First-principles data

| Compound | Space group | Case | Theory | Theoretical band gap [eV] |
|---|---|---|---|---|
| La3Y2LuO9 | P3m1, trigonal | biaxially strained by -0.75% in the (10-10) plane | r2SCAN | 3.80 |